Calculated properties

orthorhombic Mg₃B₅C in Amm2 by rSCAN (remark: doubtful: it includes the strain energy of another functional's geometry) → ΔH_f -0.18 eV per atom